| crystal | system | functional | remark | adsorbate binding energy Eb (more negative = stronger binding) [eV] | adsorption energy relative to ½ F2 [eV] |
|---|---|---|---|---|---|
| atomic F adsorbed on a free sheet of graphene | 0.77 adsorbates per nm² | r²SCAN+rVV10 | not checked against measurements | -1.52 | -0.65 |